{"compound": "V2Nb4C3As3", "space_group": "C2/c, No. 15", "method": "r2SCAN", "minimum V–C interatomic distance [Å]": 2.11, "minimum Nb–C interatomic distance [Å]": 2.20, "minimum V–As interatomic distance [Å]": 2.60}